{"compound": "monoclinic Y₂Rh₃Ir₃B₄", "space_group": "P2/m, monoclinic", "method": "r2SCAN meta-GGA", "bandgap calculated with spin–orbit coupling (SOC) [eV]": 0.00}
{"compound": "monoclinic Y₂ZnSi", "space_group": "P2₁/m, monoclinic", "method": "r2SCAN meta-GGA", "Drude plasma frequency [eV]": 2.71, "rms electron group velocity at EF [×10⁵ m/s]": 3.27, "ρ0 × λ [×10⁻¹⁶ Ω m²]": 23.2, "min. plasma freq. [eV]": 2.19, "maximum plasma energy ħω_p [eV]": 3.10, "product of bulk resistivity and mean free path (ρ0λ) along the optimal axis [×10⁻¹⁶ Ω m²]": 18.1}